GeIn2S4 in No. 62, p-type carriers
functional: r²SCAN + spin-orbit coupling
remark: The undoped crystal's own electrons and holes change the coefficient by 10 μV/K or more up to 10¹⁸ per cm³ at 900 K, and the second set's often at heavier doping and lower temperature too. Those values hang on the gap, and on giving electrons and holes the same relaxation time. r2SCAN usually makes a gap too narrow. HSE06 gives these bands a gap of 1.30 eV
highest power factor over relaxation time (with a coefficient of at least 100 microvolt per K, 300 K): 5.6 ×10¹⁰ W/(m K² s)

ordered Mg0.25Cd0.5Zn0.25O in No. 74
functional: r²SCAN + spin-orbit coupling
remark: The undoped crystal's own electrons and holes change the coefficient by 10 μV/K or more up to 10¹⁸ per cm³ at 900 K, and the second set's often at heavier doping and lower temperature too. Those values hang on the gap, and on giving electrons and holes the same relaxation time. r2SCAN usually makes a gap too narrow. HSE06 gives these bands a gap of 1.92 eV
undoped conductivity over relaxation time (600 K): 0.00069 ×10¹⁸ per Ω m s
undoped conductivity over relaxation time (900 K): 0.032 ×10¹⁸ per Ω m s

garnet-type Ca3Ge3O12Sc2
functional: r²SCAN
highest phonon frequency: 826 cm-1
mean phonon frequency: 380 cm-1
Debye temperature of the mean phonon frequency: 728 K
widest phonon gap: 113 cm-1
zero point energy: 70.6 meV/atom
isochoric specific heat at 298 K: 0.601 J/(g K)

Sr2Te3O8 in C2/c
functional: r²SCAN
vibrational free energy (50 K): 56 meV/atom
vibrational free energy (100 K): 53 meV/atom
vibrational free energy (200 K): 37 meV/atom
vibrational free energy (298 K): 13 meV/atom
vibrational free energy (600 K): -99 meV/atom
vibrational free energy (1000 K): -303 meV/atom

O8P2SrZr in No. 2, p-type carriers
functional: r²SCAN + spin-orbit coupling
remark: The holes are so heavy that they may hop rather than move in bands, which the calculation assumes
Seebeck coefficient at 600 K (doping 1e+18 per cm³): 789 μV/K
Seebeck coefficient at 600 K (doping 1e+19 per cm³): 591 μV/K
Seebeck coefficient at 600 K (doping 1e+20 per cm³): 394 μV/K
Seebeck coefficient at 600 K (doping 1e+21 per cm³): 206 μV/K

LiGa in Fd-3m, holes
functional: HSE06 + spin-orbit coupling
highest power factor over relaxation time (300 K): 6.0 ×10¹⁰ W/(m K² s)
highest power factor over relaxation time (600 K): 16 ×10¹⁰ W/(m K² s)
highest power factor over relaxation time (900 K): 27 ×10¹⁰ W/(m K² s)

CeRbTe2 in No. 166
functional: r²SCAN+rVV10
energy above hull: 0.0 meV/atom
cohesive energy: 4.21 eV/atom
density: 5.02 g/cm³
formation energy with spin-orbit coupling: -1.657 eV/atom

CuN2P in No. 122, electron carriers
functional: r²SCAN + spin-orbit coupling
Seebeck coefficient at 300 K (doping 1e+18 per cm³): -383 μV/K
Seebeck coefficient at 300 K (doping 1e+19 per cm³): -194 μV/K
Seebeck coefficient at 300 K (doping 1e+20 per cm³): -60 μV/K